Computed values

Q: What does r2SCAN+D3(BJ) give for Ru substituting for Bi in Ba2BiTaO6 (C2/m) (1 in 4)?
A: The net magnetic moment of the simulation cell (spin only) is 1 Bohr magnetons and the largest on-site spin moment is 0.673 Bohr magnetons.

Task: estimate the BEEF-vdW result for the (11-20) surface of Hf2ZrNbN3 (R3m) (7.9 Å film).
Answer: work function Φ 3.60 eV